Calculated properties

We ran DD-r²SCAN on a pair made of Si incorporated on the Hf sublattice and Si incorporated on the Hf sublattice in monoclinic hafnia (P2₁/c) (total magnetic moment 0 μB for q = -2 and 1 μB for q = -3, metastable configuration at q = -2) (remark: a lower electronic state was found; one charge is never the lowest (negative U); the pair isn't bound at some charges; one vibration describes it poorly; from an extrapolated curve; such barriers missed their lab check, and real ones can be far lower) and found that its Eb,n (classical, CC diagram, q = -2 before capture) is 1.06 eV and its ΔEb for e⁻ capture (Marcus), initial charge state -2 is 0.41 eV.
When Cd incorporated on the Ga sublattice in β-gallium(III) oxide (6-fold O-coordinated Ga site, mean distance 2.00 Å, total magnetic moment 2 μB for q = +1 and 1 μB for q = 0) is calculated with r2SCAN meta-GGA, the mass-weighted lattice relaxation ΔQ between the +1 and 0 charge states is 1.24 amu^½ Å and the maximum atomic displacement between charge states +1 and 0 is 0.09 Å.
When the gas-phase reaction Hf(MeCp)2(CH3)2 + cyclo[NHSiH2NHSiH2] → Hf(NHSiH2NHSiH2CH3)(MeCp)2(CH3) (second reactant: a molecular model of a silazane ring of two Si; surface modeled: silicon nitride) is calculated with ωB97X-D3(BJ), the Hf–C distance in the product (broken bond) is 4.98 Å, the MBO of the broken Hf–C bond in the product is 0.00, the Hf-N distance in the product (new bond) is 2.09 Å, the Mayer's bond order for the new hafnium-nitrogen bond in the reaction product is 0.98, the Si-C distance in the product (new bond) is 1.87 Å and the Mayer's bond order for the new silicon-carbon bond in the reaction product is 1.11.
When In on Ta's site in B-Ta2O5 (C2/c) is calculated with DD-RSH-CAM, the In dopant offset from the lattice site at q = 0 is 0.14 Å.
We ran HSE06 ΔSCF on r²SCAN+rVV10 geometries on a Si atom (in Cl5Si2; bonded to 2 Cl and Si, and to Ge of the surface) of reacted Si2Cl6 (split into Cl5Si2 (on Ge) and Cl (on Si)) on clean p(2×2)-reconstructed Si₀.₅Ge₀.₅(100) surface with asymmetric dimers (θ = 0.82 nm⁻²) (remark: its lab check passed, but had no case like this; one random arrangement of the alloy; other products may be lower) and found that its binding energy Eb of the silicon 2p3/2 level with respect to the vacuum level of the surface without adsorbates (calibrated to one measured line) is 106.76 eV and its EB(Si 2p3/2) − EB(substrate Si 2p3/2) is 2.53 eV.
When the fourth transition state in the aqueous cleavage of the Si-N bond of Si(NHSiH3)F2-NHSiH3 (a cluster model of silicon nitride) by F⁻ with NH4⁺ (3 further explicit waters, etchant at 1 mol/L, its parts already together, associative path; at this point: Si-N breaks) is calculated with B3LYP-D4/C-PCM, the length of the Si–N bond to the leaving group is 2.817 Å and the imaginary frequency (absolute value) is 84 cm⁻¹.
When polar orthorhombic (Pca21) Hf0.5Zr0.5O2 with Ge on 3.12% of the cation sites and Ce on 3.12% of the cation sites (stress-free, one quasi-random Hf15Zr15GeCeO64 cell) is calculated with r²SCAN+rVV10, the ρ is 8.140 g/cm³ and the effective IR-active phonon frequency is 304 cm⁻¹.
We ran HSE06 hybrid DFT on Hf on Si's site next to S on O's site in α-quartz SiO2 (P3221) (in its lowest form at each charge) (remark: not checked against measurements) and found that its (+1/0) thermodynamic transition level above the valence band edge is 2.02 eV, its pressure dependence of the (+1/0) level above EV, d(ET − EV)/dP is 143 meV/GPa and its d(EC − ET)/dp, +1/0 level is -38 meV/GPa.
We ran CCSD(T)//ωB97X-D3(BJ) on the gas-phase dissociative electron attachment e⁻ + Y(SMe)3 → Y(SMe)2⁻ (rearranged) + SMe (remark: not checked against measurements) and found that its reaction threshold energy from thermochemistry at 0 K is 2.60 eV.
When C_i near the a-Al₂O₃/a-InGaZn₄O₇ interface (3.5 Å into the amorphous InGaZn4O7 from interface 2, bonded to 3 O at charge +4, bonded to 1 In + 2 O at charge +2) is calculated with TASK (remark: one site in one model; includes a wider rearrangement of the stack; not converged with the cell's size; the same calculation in HSE06 missed its lab check), the trap energy ET − EV for the +4/+2 transition, with respect to the a-InGaZn₄O₇ valence band is 1.07 eV.
We ran DFT-LDA on perovskite BaTiO₃ with 2 Er substituting for Ti and 1 O vacancy per 8 formula units (most stable configuration found, fully relaxed, P1 symmetry, pseudocubic a ≤ b ≤ c) (remark: not checked against measurements; includes local shifts around the defects) and found that its mean polar off-centring of titanium along the a axis is 0.105 Å, its average Ti polar off-centering along b is 0.105 Å, its average polar displacement of Ti along c is 0.052 Å and its point-charge polarization with formal ionic charges is 16.3 μC/cm².
We ran r²SCAN+rVV10 on the reaction N-H* + VO(OiPr)3 → N-VO(OiPr)2* + iPrOH (first ligand exchange) on β-Si₃N₄(0001) surface with 6.0 NH₂/nm² and 6.0 NH/nm² (1.50 nm² surface cell) and found that its q_Bader of the reacting H atom at the TS is 0.56 e, its q_Bader of the reacting V atom at the TS is 2.23 e and its q_Bader of the reacting O atom at the TS is -1.19 e.
When gaseous LaH(OEt)2⁻ (doublet, anion of: diethoxohydridolanthanum) is calculated with ωB97X-D3(BJ), the ZPE is 3.869 eV.
We ran r2SCAN meta-GGA on Ba incorporated on the Al sublattice in ordered In₀.₂₅Al₀.₇₅P (P4̄3m) (atomically ordered alloy) (remark: this charge state isn't settled) and found that its nearest-neighbour Ba–P distance, charge state +1 is 2.91 Å and its Ba dopant offset from the lattice site at q = +1 is 0.67 Å.
When the reaction Mo((CH3)3CN)2(N(CH3)2)2(g) + 2 SiH4(g) → MoSi2(s) + (CH3)3CNH2(g) + CH3C(CH2)CH3(g) + 2 CH3NCH2(g) + 9/2 H2(g) + 1/2 N2(g) is calculated with rev-vdW-DF2 (remark: this method missed its lab check, putting depositions too far uphill), the ΔE_elec of reaction is 0.62 eV, the reaction free energy ΔG(T = 200 °C, pi = 1 bar for each gas) is -3.64 eV, the reaction free energy ΔG(T = 300 °C, pi = 1 bar for each gas) is -4.43 eV and the reaction free energy ΔG(T = 400 °C, pi = 1 bar for each gas) is -5.23 eV.
When Hf on C's site in C (Fd-3m) (in its lowest form at each charge) is calculated with DD-r²SCAN, the (0/-1) thermodynamic transition level above the valence band edge is 5.16 eV, the pressure dependence of the (0/-1) level above EV, d(ET − EV)/dP is 4 meV/GPa and the d(EC − ET)/dp, 0/-1 level is 1 meV/GPa.
We ran r2SCAN meta-GGA on Sb migration by the interstitial mechanism in zinc-blende GaP (F-43m) (path: the lowest for long-range travel, charge +1) (remark: a rival form or path lies close; not checked against measurements) and found that its ΔP_min, lowest principal value of the transition-state elastic dipole tensor less the orientational average of the ground-state one (P > 0 for expansion) is -9.8 eV, its middle eigenvalue of ΔP = P_saddle − ⟨P_ground state⟩, with ⟨ ⟩ the average over orientations (positive for lattice expansion) is -2.9 eV and its largest principal value of the saddle-point elastic dipole tensor relative to the orientationally averaged ground-state dipole tensor (positive for lattice expansion) is 6.8 eV.
When gaseous Ru(vtms)(CO)4 (name: tetracarbonyl(vinyltrimethylsilane)ruthenium) is calculated with r²SCAN-D4//ωB97X-D3(BJ) (remark: not checked against measurements), the ionisation energy (vertical) is 8.03 eV, the adiabatic IE is 7.38 eV, the adiabatic electron affinity Eea is 1.03 eV and the first VDE of the corresponding monoanion is 2.10 eV.
When initially bare Mo(100), after adsorbing 10.1 H per nm² (0.79 nm² cell) is calculated with r²SCAN+rVV10 (remark: r2SCAN+rVV10's magnetism here may be an artefact), the no. of broken back bonds (whole cell) is 0.
We ran HSE06 (partly with r²SCAN force constants) + T-matrix and Boltzmann transport on B incorporated on the O sublattice in rock-salt magnesia (charge state 0, 3 unpaired spins, defect concentration 1e20 cm⁻³) (remark: the same calculation in r2SCAN missed its lab check; leaves out scattering by the defect's spin or reorientation) and found that its reduction in lattice thermal conductivity at 300 K is 14 % and its thermal resistivity increment ΔW (300 K) is 3.1 m K/kW.
When a pair made of Ta incorporated on the Hf sublattice and Sc incorporated on the Hf sublattice in ordered Hf₀.₅Zr₀.₅O₂ (Pc) (polar orthorhombic phase, Hf and Zr in alternate (001) planes, charge -1, spin 1/2, about C1 symmetry, nucleus: O with 1 Ta at 2.13 Å, 2 Zr at 2.15 to 2.24 Å and 1 Hf at 2.25 Å, 2.13 Å from the atom with the most spin) is calculated with r²SCAN on HSE06 geometries (remark: in a test radical the isotropic part was over 25% off the all-electron value), the isotropic ¹⁷O HFCC is -2.50 MHz and the ¹⁷O dipolar hyperfine coupling T (A∥ = a_iso + 2T) is -3.29 MHz.
We ran HSE06 hybrid DFT on an O vacancy with added 2 H near the interface of HfO2 on Ge(001) (0.4 Å into the amorphous HfO2 from interface 1, the upper (001) face of Ge against HfO2) (remark: one site in one model; its rebonding leaves an atom further out short of a bond) and found that its total spin magnetization in charge state -2 is 0.00 μ_B.
When the reaction N2H4* → 2 NH2* on Ir(211) precovered with 1.6 (MeCp) per nm² (surface cell area 1.82 nm²) is calculated with harmonic transition-state theory on rev-vdW-DF2 (remark: this method missed its lab check on clean surfaces' barriers; any barrier to entering the layer is left out), the log10(reaction probability per collision from the gas) at 300 °C, site blocking by the layer ignored is 0.0.
When a Si• dangling bond, back-bonded to O, O and Ge, near the SiO₂/Ge(001) interface (1.1 Å into the amorphous SiO2 from interface 2, total charge 0, reaction: Si• + H2 → Si-H + H) is calculated with HSE06 hybrid DFT (remark: one path at one site in one model; the dangling bond's spin starts on another atom; the bonds that change differ from those named; this method missed its lab check), the reaction energy for infinitely separated reactants and products is 0.77 eV.